Calculated properties

Compound & Space group & Method & Remark & Density of states within about 0.2 eV of the Fermi energy [states/eV per atom] \\
\hline
ordered Nb$_{0.5}$Ta$_{0.5}$Al$_3$ & C2/m, no. 12 & SCAN & - & 0.115 \\
SrAu5 & P6/mmm & revPBE & doubtful & 0.398 \\